Computed values

formula, space group, case, functional, remark, defect formation energy [eV]
tetragonal AlZn4Cu3Y2, #115, "neutral aluminum-on-yttrium antisite defect (Al_Y), 40-atom cell, from the pure elements", DFT-PBEsol, doubtful: it relaxed to a cell whose proportions differ from the given one's by over 8%, 1.9
trigonal Ga2Sc4CN, #164, "neutral scandium vacancy (V_Sc) (next to 3 C), 32-atom cell, from the pure elements", SG4, doubtful: it includes the strain energy of another functional's geometry, 5.6
triclinic Ga6InP7, #1, "neutral indium self-interstitial (In_i), 28-atom cell, from the pure elements", PBEsol+D3, doubtful: it includes the strain energy of another functional's geometry, 3.7
Si9C, I-4, "neutral Si vacancy (site 1 of 3), 30-atom cell, Si-rich", PET-MAD-S 1.6 (machine-learned potential), -, 3.3
tetragonal Au4Pt, #87, "neutral gold-on-platinum antisite defect (Au_Pt), 30-atom cell, Pt-rich", r2SCAN+rVV10, -, -0.2
r-Al2Ti, -, "neutral titanium vacancy (V_Ti), 24-atom cell, Ti-rich", WC, doubtful: it includes the strain energy of another functional's geometry, 2.1
trigonal Al4As3Sb, #156, "neutral lithium at an interstitial site (Li_i), 64-atom cell, from the pure elements", AM05, doubtful: it includes the strain energy of another functional's geometry, 0.3
monoclinic B6As5Sb, #6, "neutral arsenic vacancy (V_As) (site 1 of 5), 48-atom cell, from the pure elements", DFT-PBEsol, -, 5.7
YTaAl, P4/nmm, "neutral Ta-on-Al antisite, 24-atom cell, from the pure elements", OFR2, doubtful: it includes the strain energy of another functional's geometry, 2.1
In5Ga2P6As, R3m, "neutral In vacancy (site 1 of 5), 42-atom cell, from the pure elements", DFT-PBEsol, -, 4.0
monoclinic HgCd2SeTe2, #5, "neutral mercury-on-tellurium antisite defect (Hg_Te), 24-atom cell, from the pure elements", DFT-PBEsol, -, 1.4
hexagonal W3TaS2Se6, #187, "neutral sulfur-on-selenium antisite defect (S_Se) (site 2 of 3), 48-atom cell, from the pure elements", optPBE-vdW, doubtful: it includes the strain energy of another functional's geometry, -0.7